Relaxed structures from a DFT study of the reaction O-H* + SiCl4 + NH3 → O-SiCl3* + NH3·HCl (first ligand exchange) on α-cristobalite SiO2(101) with 4.9 single silanols per nm²

They can include metastable forms, forms that only their symmetry keeps from distorting, and reference structures, such as a clean host or a free molecule. Many lattices were held, and may come from another functional. Learned potentials proposed many of the starting structures, and made any amorphous part.

A slab (16 H, 64 O and 32 Si atoms), relaxed in r2SCAN+rVV10 with the first 40 atoms held:
112
Lattice="12.8567 0 0 -2.0524 12.6918 0 0 0 25" pbc="T T F"
H 7.08 2.814 6
H 3.353 5.987 6
H -0.375 9.16 6
H 8.755 12.333 6
H 1.73 0.184 6.474
H 10.859 3.357 6.474
H 7.132 6.53 6.474
H 3.405 9.703 6.474
O 5.86 1.102 7.332
O 2.133 4.275 7.332
O 11.262 7.448 7.332
O 7.535 10.621 7.332
Si 6.589 2.542 7.355
Si 2.862 5.715 7.355
Si -0.866 8.888 7.355
Si 8.264 12.061 7.355
Si 2.254 0.294 7.843
O 9.266 0.518 7.774
Si 11.383 3.467 7.843
O 5.539 3.691 7.774
Si 7.656 6.64 7.843
O 1.812 6.864 7.774
Si 3.929 9.813 7.843
O 10.942 10.037 7.774
O 0 2.816 7.898
O 9.129 5.989 7.898
O 5.402 9.162 7.898
O 1.675 12.335 7.898
Si 5.232 0.017 8.345
O 2.383 1.84 8.29
Si 1.505 3.19 8.345
O 11.512 5.013 8.29
Si 10.634 6.363 8.345
O 7.785 8.186 8.29
Si 6.907 9.536 8.345
O 4.058 11.358 8.29
O 7.806 2.577 8.414
O 4.078 5.75 8.414
O 0.351 8.923 8.414
O 9.48 12.096 8.414
Si 9.103 1.719 8.846
Si 5.381 4.893 8.85
O 10.411 2.67 8.867
O 6.681 5.85 8.866
Si 1.651 8.066 8.857
O 2.955 9.02 8.867
Si 10.777 11.239 8.853
O -0.773 12.191 8.869
O 5.267 0.641 9.832
O 1.548 3.794 9.844
O 10.679 7.014 9.819
O 6.916 10.18 9.825
O 8.871 1.142 10.333
O 5.209 4.307 10.346
O 1.455 7.504 10.361
O 10.545 10.682 10.352
O 9.264 5.3 11.203
Si 4.621 0.389 11.284
O 0.118 2.124 11.291
Si 0.913 3.536 11.301
Si 10.021 6.732 11.258
O 5.488 8.517 11.263
Si 6.274 9.934 11.284
O 1.758 11.678 11.271
O 3.603 1.604 11.612
O -0.104 4.745 11.635
O 8.98 7.911 11.611
O 5.264 11.137 11.65
Si 9.409 1.329 11.845
Si 5.721 4.533 11.866
Si 1.949 7.69 11.896
Si 11.06 10.826 11.879
O 10.869 0.653 11.986
O -0.319 10.203 12.014
O 7.191 3.913 12.107
O 3.422 7.066 12.097
O 9.578 2.889 12.235
O 5.824 6.097 12.235
Si 8.744 4.269 12.347
O 2.051 9.248 12.316
O -1.679 12.378 12.344
O 5.776 0.402 12.412
Si 12.384 1.063 12.358
O 2.069 3.534 12.436
O 11.184 6.744 12.382
Si 4.961 7.458 12.378
O 7.462 9.933 12.381
Si 1.202 10.618 12.372
O 8.379 0.592 12.84
Si 3.434 2.727 12.765
O 4.682 3.752 12.831
Si -0.354 5.886 12.758
O 0.913 6.884 12.846
Si 8.754 9.041 12.753
O 10.043 10.017 12.842
Si 5.068 12.27 12.801
O 12.505 1.81 13.805
O 8.971 4.957 13.809
O 5.107 8.089 13.864
O 1.387 11.232 13.863
H 1.186 12.165 14.011
H 9.883 4.939 14.137
O 3.291 1.966 14.201
O -0.719 5.174 14.179
H 6.001 8.254 14.191
O 8.405 8.327 14.172
H -0.317 4.312 14.343
H 8.705 7.419 14.297
O 4.95 11.641 14.283
H 4.257 10.991 14.437
H 12.423 1.267 14.593
H 3.962 2.168 14.858

A slab (3 Cl, 15 H, 64 O and 33 Si atoms), relaxed in r2SCAN+rVV10 with the first 40 atoms held:
115
Lattice="12.8567 0 0 -2.0524 12.6918 0 0 0 25" pbc="T T F"
H 7.08 2.814 6
H 3.353 5.987 6
H -0.375 9.16 6
H 8.755 12.333 6
H 1.73 0.184 6.474
H 10.859 3.357 6.474
H 7.132 6.53 6.474
H 3.405 9.703 6.474
O 5.86 1.102 7.332
O 2.133 4.275 7.332
O 11.262 7.448 7.332
O 7.535 10.621 7.332
Si 6.589 2.542 7.355
Si 2.862 5.715 7.355
Si -0.866 8.888 7.355
Si 8.264 12.061 7.355
Si 2.254 0.295 7.843
O 9.267 0.518 7.774
Si 11.383 3.467 7.843
O 5.539 3.691 7.774
Si 7.656 6.64 7.843
O 1.812 6.864 7.774
Si 3.929 9.813 7.843
O 10.941 10.037 7.774
O 0 2.816 7.898
O 9.129 5.989 7.898
O 5.402 9.162 7.898
O 1.675 12.335 7.898
Si 5.232 0.017 8.345
O 2.383 1.84 8.29
Si 1.505 3.19 8.345
O 11.512 5.013 8.29
Si 10.634 6.363 8.345
O 7.785 8.186 8.29
Si 6.907 9.536 8.345
O 4.058 11.358 8.29
O 7.806 2.577 8.414
O 4.078 5.75 8.414
O 0.351 8.923 8.414
O 9.481 12.096 8.414
Si 10.775 11.238 8.85
Si 9.107 1.719 8.854
O 10.409 2.676 8.864
Si 5.38 4.893 8.853
O 6.682 5.849 8.865
Si 1.651 8.064 8.852
O 2.952 9.022 8.868
O -0.772 12.187 8.868
O 5.245 0.637 9.84
O 1.528 3.831 9.823
O 10.668 7.013 9.819
O 6.931 10.181 9.821
O 1.458 7.477 10.346
O 10.532 10.663 10.339
O 8.929 1.149 10.354
O 5.194 4.326 10.356
O 0.115 2.131 11.24
O 9.221 5.326 11.211
O 5.463 8.517 11.22
Si 4.609 0.411 11.305
Si 0.867 3.567 11.266
Si 9.993 6.749 11.254
Si 6.258 9.93 11.261
O 1.731 11.703 11.284
O -0.17 4.76 11.604
O 8.961 7.943 11.59
O 5.245 11.137 11.602
O 3.608 1.63 11.657
Si 9.41 1.358 11.889
Si 5.683 4.548 11.886
Si 1.932 7.676 11.882
Si 11.033 10.837 11.866
O -0.352 10.186 12.016
O 10.884 0.745 12.13
O 7.153 3.932 12.129
O 3.41 7.084 12.128
O 9.532 2.924 12.27
O 5.801 6.114 12.263
O 2.033 9.247 12.258
Si 1.171 10.603 12.321
O -1.665 12.393 12.275
O 5.768 0.396 12.43
Si 12.435 1.098 12.38
O 2.032 3.613 12.385
Si 8.702 4.304 12.366
O 11.152 6.769 12.384
Si 4.953 7.483 12.367
O 7.419 9.931 12.386
Si -0.393 5.893 12.744
Si 8.729 9.056 12.746
O 8.354 0.585 12.831
Si 3.362 2.781 12.775
O 4.635 3.776 12.846
O 0.886 6.883 12.829
O 10.006 10.049 12.836
Si 5.058 12.242 12.781
O -0.188 1.787 13.839
O 8.929 5.018 13.816
O 5.157 8.189 13.823
O 1.32 11.261 13.803
H 0.714 1.741 14.187
O 2.981 2.143 14.22
H 9.83 4.962 14.168
O -0.754 5.183 14.164
H 6.061 8.182 14.17
O 8.381 8.321 14.156
H 4.858 10.561 14.247
O 4.886 11.525 14.219
H -0.363 4.32 14.345
H 8.707 7.42 14.278
H 3.599 1.564 14.682
Si 1.318 10.941 15.374
Cl 2.416 9.295 15.777
Cl -0.586 10.674 15.999
Cl 2.124 12.539 16.338

A slab (3 Cl, 15 H, 64 O and 33 Si atoms), relaxed in r2SCAN+rVV10 with the first 40 atoms held:
115
Lattice="12.8567 0 0 -2.0524 12.6918 0 0 0 25" pbc="T T F"
H 7.08 2.814 6
H 3.353 5.987 6
H -0.375 9.16 6
H 8.755 12.333 6
H 1.73 0.184 6.474
H 10.859 3.357 6.474
H 7.132 6.53 6.474
H 3.405 9.703 6.474
O 5.86 1.102 7.332
O 2.133 4.275 7.332
O 11.262 7.448 7.332
O 7.535 10.621 7.332
Si 6.589 2.542 7.355
Si 2.862 5.715 7.355
Si -0.866 8.888 7.355
Si 8.264 12.061 7.355
Si 2.254 0.295 7.843
O 9.267 0.518 7.774
Si 11.383 3.467 7.843
O 5.539 3.691 7.774
Si 7.656 6.64 7.843
O 1.812 6.864 7.774
Si 3.929 9.813 7.843
O 10.941 10.037 7.774
O 0 2.816 7.898
O 9.129 5.989 7.898
O 5.402 9.162 7.898
O 1.675 12.335 7.898
Si 5.232 0.017 8.345
O 2.383 1.84 8.29
Si 1.505 3.19 8.345
O 11.512 5.013 8.29
Si 10.634 6.363 8.345
O 7.785 8.186 8.29
Si 6.907 9.536 8.345
O 4.058 11.358 8.29
O 7.806 2.577 8.414
O 4.078 5.75 8.414
O 0.351 8.923 8.414
O 9.481 12.096 8.414
Si 9.108 1.722 8.85
O 10.41 2.677 8.865
Si 5.378 4.891 8.854
O 6.68 5.848 8.865
Si 1.65 8.066 8.857
O 2.955 9.02 8.867
Si 10.777 11.238 8.851
O -0.772 12.189 8.867
O 5.258 0.64 9.832
O 1.535 3.835 9.822
O 10.67 7.012 9.818
O 6.914 10.159 9.835
O 5.186 4.303 10.347
O 10.54 10.67 10.344
O 8.932 1.157 10.354
O 1.449 7.513 10.363
O 0.107 2.143 11.227
O 9.174 5.357 11.201
Si 9.977 6.764 11.248
Si 4.586 0.398 11.274
Si 0.867 3.575 11.262
O 5.451 8.531 11.297
Si 6.259 9.933 11.29
O 1.738 11.678 11.26
O 3.569 1.61 11.595
O -0.169 4.769 11.592
O 8.966 7.978 11.573
O 5.267 11.171 11.612
Si 9.42 1.397 11.88
Si 5.658 4.52 11.884
Si 1.915 7.693 11.906
Si 11.045 10.853 11.871
O -0.341 10.214 12.031
O 10.881 0.771 12.143
O 7.136 3.917 12.133
O 3.385 7.076 12.13
O 5.767 6.087 12.246
O 9.537 2.963 12.251
O 2.02 9.252 12.337
O -1.668 12.413 12.271
O 5.748 0.423 12.404
Si 12.437 1.118 12.376
O 2.026 3.606 12.391
Si 8.677 4.326 12.357
O 11.129 6.758 12.385
Si 4.927 7.459 12.406
O 7.427 9.949 12.41
Si 1.18 10.63 12.367
Si 3.341 2.731 12.746
Si -0.409 5.89 12.741
Si 5.055 12.31 12.735
O 8.354 0.636 12.83
O 4.614 3.725 12.834
O 0.859 6.889 12.836
Si 8.743 9.071 12.752
O 10.012 10.073 12.841
O -0.179 1.817 13.83
O 8.904 5.039 13.808
O 1.329 11.388 13.804
O 5.094 8.074 13.896
H 0.731 1.784 14.162
O 2.99 1.992 14.155
H 9.807 4.988 14.155
O -0.769 5.159 14.152
H 8.699 7.381 14.221
H 5.991 8.197 14.234
O 8.435 8.308 14.153
O 4.861 11.586 14.167
H 3.336 1.099 14.278
H -0.415 4.272 14.295
H 1.725 10.899 14.537
Si 4.898 11.279 15.727
Cl 3.276 10.139 16.206
Cl 6.575 10.269 16.211
Cl 6.855 0.311 16.78

A slab (3 Cl, 15 H, 64 O and 33 Si atoms), relaxed in r2SCAN+rVV10 with the first 40 atoms held:
115
Lattice="12.8567 0 0 -2.0524 12.6918 0 0 0 25" pbc="T T F"
H 7.08 2.814 6
H 3.353 5.987 6
H -0.375 9.16 6
H 8.755 12.333 6
H 1.73 0.184 6.474
H 10.859 3.357 6.474
H 7.132 6.53 6.474
H 3.405 9.703 6.474
O 5.86 1.102 7.332
O 2.133 4.275 7.332
O 11.262 7.448 7.332
O 7.535 10.621 7.332
Si 6.589 2.542 7.355
Si 2.862 5.715 7.355
Si -0.866 8.888 7.355
Si 8.264 12.061 7.355
Si 2.254 0.295 7.843
O 9.267 0.518 7.774
Si 11.383 3.467 7.843
O 5.539 3.691 7.774
Si 7.656 6.64 7.843
O 1.812 6.864 7.774
Si 3.929 9.813 7.843
O 10.941 10.037 7.774
O 0 2.816 7.898
O 9.129 5.989 7.898
O 5.402 9.162 7.898
O 1.675 12.335 7.898
Si 5.232 0.017 8.345
O 2.383 1.84 8.29
Si 1.505 3.19 8.345
O 11.512 5.013 8.29
Si 10.634 6.363 8.345
O 7.785 8.186 8.29
Si 6.907 9.536 8.345
O 4.058 11.358 8.29
O 7.806 2.577 8.414
O 4.078 5.75 8.414
O 0.351 8.923 8.414
O 9.481 12.096 8.414
Si 10.776 11.238 8.85
Si 9.108 1.72 8.854
O 10.409 2.677 8.865
Si 5.379 4.893 8.853
O 6.682 5.848 8.865
Si 1.651 8.064 8.852
O 2.952 9.023 8.868
O -0.772 12.187 8.869
O 5.244 0.635 9.84
O 1.526 3.832 9.822
O 10.669 7.012 9.819
O 6.929 10.181 9.822
O 1.461 7.477 10.347
O 10.532 10.666 10.34
O 8.93 1.151 10.354
O 5.193 4.325 10.355
O 0.119 2.128 11.241
O 9.22 5.324 11.209
O 5.459 8.516 11.218
Si 4.607 0.411 11.306
Si 0.867 3.566 11.266
Si 9.993 6.748 11.253
Si 6.255 9.929 11.261
O 1.729 11.703 11.292
O -0.172 4.755 11.607
O 8.961 7.942 11.587
O 5.243 11.137 11.605
O 3.607 1.631 11.654
Si 9.41 1.358 11.89
Si 5.681 4.545 11.886
Si 1.931 7.676 11.885
Si 11.031 10.838 11.869
O -0.355 10.186 12.02
O 10.885 0.747 12.131
O 7.152 3.93 12.127
O 3.409 7.085 12.138
O 9.53 2.924 12.274
O 5.8 6.112 12.259
O 2.031 9.247 12.26
Si 1.168 10.602 12.327
O -1.666 12.392 12.282
O 5.768 0.401 12.429
Si 12.436 1.099 12.383
O 2.033 3.616 12.383
Si 8.7 4.303 12.365
O 11.15 6.767 12.384
Si 4.953 7.483 12.368
O 7.416 9.928 12.387
Si -0.395 5.892 12.744
Si 8.727 9.054 12.745
O 8.355 0.583 12.83
Si 3.361 2.78 12.774
O 4.635 3.772 12.847
O 0.883 6.882 12.828
O 10.002 10.049 12.835
Si 5.056 12.244 12.781
O -0.188 1.789 13.841
O 8.924 5.023 13.813
O 5.168 8.184 13.824
O 1.315 11.254 13.812
H 0.716 1.746 14.187
O 2.976 2.139 14.216
H 9.825 4.967 14.166
O -0.756 5.187 14.167
H 6.075 8.17 14.166
O 8.38 8.314 14.152
O 4.873 11.535 14.221
H -0.366 4.324 14.35
H 8.692 7.407 14.263
H 4.885 10.571 14.262
H 3.587 1.553 14.679
Si 1.312 10.919 15.381
Cl 2.453 9.302 15.777
Cl -0.586 10.587 15.99
Cl 2.062 12.534 16.361

A slab (3 Cl, 15 H, 64 O and 33 Si atoms), relaxed in r2SCAN+rVV10 with the first 40 atoms held:
115
Lattice="12.8567 0 0 -2.0524 12.6918 0 0 0 25" pbc="T T F"
H 7.08 2.814 6
H 3.353 5.987 6
H -0.375 9.16 6
H 8.755 12.333 6
H 1.73 0.184 6.474
H 10.859 3.357 6.474
H 7.132 6.53 6.474
H 3.405 9.703 6.474
O 5.86 1.102 7.332
O 2.133 4.275 7.332
O 11.262 7.448 7.332
O 7.535 10.621 7.332
Si 6.589 2.542 7.355
Si 2.862 5.715 7.355
Si -0.866 8.888 7.355
Si 8.264 12.061 7.355
Si 2.254 0.294 7.843
O 9.266 0.518 7.774
Si 11.383 3.467 7.843
O 5.539 3.691 7.774
Si 7.656 6.64 7.843
O 1.812 6.864 7.774
Si 3.929 9.813 7.843
O 10.942 10.037 7.774
O 0 2.816 7.898
O 9.129 5.989 7.898
O 5.402 9.162 7.898
O 1.675 12.335 7.898
Si 5.232 0.017 8.345
O 2.383 1.84 8.29
Si 1.505 3.19 8.345
O 11.512 5.013 8.29
Si 10.634 6.363 8.345
O 7.785 8.186 8.29
Si 6.907 9.536 8.345
O 4.058 11.358 8.29
O 7.806 2.577 8.414
O 4.078 5.75 8.414
O 0.351 8.923 8.414
O 9.48 12.096 8.414
Si 10.775 11.238 8.849
Si 9.107 1.719 8.854
O 10.409 2.675 8.865
Si 5.38 4.894 8.854
O 6.682 5.849 8.866
Si 1.651 8.065 8.853
O 2.953 9.022 8.868
O -0.772 12.187 8.869
O 5.249 0.637 9.841
O 1.529 3.824 9.827
O 10.668 7.012 9.82
O 6.934 10.182 9.82
O 10.529 10.659 10.336
O 8.923 1.145 10.351
O 5.195 4.33 10.357
O 1.459 7.486 10.351
O 0.105 2.131 11.249
O 9.227 5.321 11.214
O 5.473 8.509 11.216
Si 4.611 0.402 11.304
Si 0.869 3.56 11.272
Si 9.997 6.746 11.257
Si 6.261 9.927 11.258
O 1.736 11.692 11.271
O -0.159 4.759 11.611
O 8.965 7.938 11.597
O 5.243 11.13 11.598
O 3.61 1.62 11.658
Si 9.407 1.35 11.885
Si 5.685 4.545 11.888
Si 1.934 7.681 11.887
Si 11.033 10.833 11.862
O -0.352 10.179 12.009
O 10.878 0.731 12.12
O 7.156 3.931 12.128
O 3.413 7.088 12.126
O 9.532 2.916 12.267
O 5.799 6.11 12.273
O 2.035 9.25 12.275
Si 1.168 10.604 12.316
O -1.663 12.389 12.266
O 5.765 0.382 12.434
Si 12.427 1.088 12.38
O 2.033 3.594 12.394
Si 8.706 4.297 12.366
O 11.158 6.766 12.385
Si 4.956 7.484 12.367
O 7.422 9.932 12.383
Si -0.386 5.893 12.748
Si 8.73 9.057 12.748
O 8.35 0.579 12.828
Si 3.369 2.768 12.779
O 4.639 3.766 12.845
O 0.891 6.884 12.832
O 10.009 10.047 12.836
Si 5.059 12.231 12.78
O -0.211 1.761 13.847
O 8.933 5.004 13.819
O 5.154 8.199 13.82
O 1.306 11.284 13.789
H 0.67 1.662 14.233
O 3.011 2.129 14.229
H 9.835 4.951 14.168
O -0.749 5.19 14.172
H 6.056 8.189 14.174
O 8.374 8.33 14.16
H 4.871 10.544 14.233
O 4.903 11.508 14.217
H 8.714 7.438 14.299
H -0.332 4.345 14.374
H 3.666 1.605 14.705
Si 1.041 11.106 15.358
Cl -0.92 11.424 15.747
Cl 1.576 9.256 15.964
Cl 2.149 12.494 16.343

A slab (3 Cl, 15 H, 64 O and 33 Si atoms), relaxed in r2SCAN+rVV10 with the first 40 atoms held:
115
Lattice="12.8567 0 0 -2.0524 12.6918 0 0 0 25" pbc="T T F"
H 7.08 2.814 6
H 3.353 5.987 6
H -0.375 9.16 6
H 8.755 12.333 6
H 1.73 0.184 6.474
H 10.859 3.357 6.474
H 7.132 6.53 6.474
H 3.405 9.703 6.474
O 5.86 1.102 7.332
O 2.133 4.275 7.332
O 11.262 7.448 7.332
O 7.535 10.621 7.332
Si 6.589 2.542 7.355
Si 2.862 5.715 7.355
Si -0.866 8.888 7.355
Si 8.264 12.061 7.355
Si 2.254 0.294 7.843
O 9.266 0.518 7.774
Si 11.383 3.467 7.843
O 5.539 3.691 7.774
Si 7.656 6.64 7.843
O 1.812 6.864 7.774
Si 3.929 9.813 7.843
O 10.942 10.037 7.774
O 0 2.816 7.898
O 9.129 5.989 7.898
O 5.402 9.162 7.898
O 1.675 12.335 7.898
Si 5.232 0.017 8.345
O 2.383 1.84 8.29
Si 1.505 3.19 8.345
O 11.512 5.013 8.29
Si 10.634 6.363 8.345
O 7.785 8.186 8.29
Si 6.907 9.536 8.345
O 4.058 11.358 8.29
O 7.806 2.577 8.414
O 4.078 5.75 8.414
O 0.351 8.923 8.414
O 9.48 12.096 8.414
Si 9.108 1.722 8.85
O 10.41 2.677 8.866
Si 5.378 4.892 8.854
O 6.68 5.848 8.865
Si 1.65 8.066 8.856
O 2.954 9.02 8.867
Si 10.777 11.238 8.851
O -0.773 12.19 8.867
O 5.255 0.639 9.833
O 1.534 3.835 9.822
O 10.669 7.013 9.818
O 6.914 10.16 9.835
O 5.19 4.305 10.349
O 10.545 10.67 10.344
O 8.932 1.158 10.355
O 1.446 7.511 10.361
O 0.106 2.146 11.23
O 9.174 5.36 11.202
Si 9.978 6.767 11.248
Si 4.584 0.402 11.277
Si 0.866 3.577 11.262
O 5.445 8.537 11.299
Si 6.258 9.936 11.29
O 1.735 11.683 11.27
O 3.573 1.618 11.6
O -0.17 4.771 11.593
O 8.967 7.981 11.572
O 5.269 11.177 11.612
Si 9.421 1.399 11.881
Si 5.661 4.527 11.885
Si 1.914 7.691 11.903
Si 11.046 10.855 11.872
O -0.341 10.216 12.042
O 10.881 0.772 12.144
O 7.137 3.923 12.138
O 3.383 7.073 12.127
O 9.539 2.966 12.248
O 5.77 6.096 12.243
O 2.023 9.25 12.33
O -1.668 12.416 12.27
O 5.748 0.428 12.405
Si 12.437 1.12 12.378
O 2.024 3.609 12.393
Si 8.68 4.329 12.358
O 11.129 6.761 12.385
Si 4.923 7.463 12.407
O 7.424 9.948 12.41
Si 1.183 10.628 12.374
Si 3.343 2.741 12.748
Si -0.41 5.893 12.741
Si 5.055 12.315 12.735
O 8.354 0.641 12.833
O 4.615 3.736 12.835
O 0.859 6.891 12.837
Si 8.743 9.073 12.751
O 10.01 10.077 12.841
O -0.182 1.816 13.834
O 8.913 5.04 13.809
O 1.337 11.371 13.817
O 5.08 8.075 13.898
H 0.727 1.778 14.168
O 2.991 2.009 14.161
H 9.819 4.989 14.151
O -0.77 5.163 14.152
H 8.706 7.386 14.224
H 5.974 8.205 14.242
O 8.438 8.311 14.154
O 4.859 11.59 14.167
H 3.364 1.131 14.308
H -0.408 4.282 14.304
H 1.752 10.886 14.54
Si 4.959 11.346 15.737
Cl 6.615 10.285 16.186
Cl 3.318 10.291 16.331
Cl 7.038 0.42 16.722
